Calculated properties

AsLaSe (P4/nmm)
functional: r2SCAN+rVV10
net magnetic moment: 0.00 μB per atom

CeNNaTe (P4/nmm)
functional: r2SCAN+rVV10
net magnetic moment: 0.00 μB per atom

Mg3Pd (P63/mmc)
functional: DFT-PBE
net magnetic moment: 0.00 μB per atom

ordered K0.5Li0.5O (P63/mmc)
functional: DFT-r2SCAN
net magnetic moment: 0.00 μB per atom

B2 PdCu (Pm-3m)
functional: DFT-PBE
net magnetic moment: 0.00 μB per atom

CeRh (Pm-3m)
functional: DFT-PBE
net magnetic moment: 0.28 μB per atom

CeRe4Zr (P-3m1)
functional: DFT-PBE
net magnetic moment: 0.00 μB per atom

Cl5KSn2 (I4/mcm)
functional: r2SCAN+rVV10
net magnetic moment: 0.00 μB per atom